Calculated properties

According to PBEsol, lithium oxide (LiO) in C2/m has a shortest distance from Li to another atom of 1.955 Å.